{"formula": "methyl-terminated OSG (SiCOH) with Me/Si ≈ 0.67 (Si27C18O45H54 cell)", "case": "reaction Si-CH3 + H2 → Si-H + CH4 of one molecule with one Si-CH3 bond, molecule in place ahead of cleavage of one typical 1.84 Å bond, between the attacked Si center with 3 O and 1 C ligands and a leaving C connected to 3 H and 1 Si at 110, 110 and 111 degrees to that bond", "xc": "r2SCAN+rVV10", "remark": "the glass is a bond-switching model", "Si–C distance (attacked atom to leaving atom) [Å]": 1.84, "separation between the Si under attack and the incoming molecule's attacking H [Å]": 4.36, "internuclear distance r between the attacking and transferred H atoms of the molecule [Å]": 0.75, "r(leaving C···transferred H) [Å]": 4.25}
{"formula": "hydrogen-free silicon oxycarbide glass with 9 atomic percent carbon (simulated as Si42C10O64)", "case": "reaction Si-C + H2O → Si-OH + H-C of one molecule with one Si-C bond, at one 1.87 Å bond picked as typical, with the attacked Si bonded to 2 O and 2 C, and the leaving C to 4 Si at angles of 101°, 105° and 127° to the bond, with the molecule beside it, before it reacts", "xc": "r2SCAN+rVV10", "remark": "the glass is a bond-switching model", "Si–C distance (attacked atom to leaving atom) [Å]": 1.86, "interatomic distance from the attacked Si center to the O of the reacting molecule [Å]": 3.30, "separation between the incoming molecule's O and the transferred H [Å]": 0.97, "r(leaving C···transferred H) [Å]": 3.88}